Calculated properties

## IrIn (C2/m), (010) surface, 8.9 Å film
HSE03 results
density of states within about 0.2 eV of the Fermi energy: 0.555 states/eV per atom

## NbMo₃As₆ (niobium molybdenum arsenide) (Cm), neutral Bᵢ, 30-atom cell
MS1 results
density of states within about 0.4 eV of the Fermi energy: 0.403 states/eV per atom

## MgPb2Se3 (P-3m1), S substituting for Se (site 3 of 4), 1 in 18
B3PW91 results
calculated widest band gap in the vicinity of the Fermi level: 1.089 eV
calculated energy gap between occupied and unoccupied states: 1.089 eV

## intermetallic Ag₆Al(0001) surface (R3̄), 7.0 Å film
r2SCAN+SOC results
remark: doubtful: it includes the strain energy of another functional's geometry
specific surface energy: 0.9 J/m2